beta-Ge3N4 (0001), slab thickness = 6.2 Å; DFT (PBE); electron affinity 5.2 eV
Be2Zn4S3Se3 [P1], P substituting for S (site 1 of 3), 1 in 9; SevenNet-l3i5+D3(BJ) (machine-learned potential); substitution energy 2.2 eV